DFT results

According to PET-MAD-S 1.6 (machine-learned potential), GaAl3B2N6 (P3m1) has an incompressibility of 234 GPa.
According to PET-MAD-S 1.6 (machine-learned potential), Sn3SSe2 (Immm) has an incompressibility of 51 GPa.
According to MACE-MPA-0 (machine-learned potential), ScNbNi2 (Pm) has an incompressibility of 133 GPa.
At the DFT-PBEsol level, TiO2 (P42/mnm) (on the lattice of ZrO2) shows an incompressibility of 50 GPa. In experiments on unstrained TiO2 (phase not stated), the bulk modulus is 215 GPa.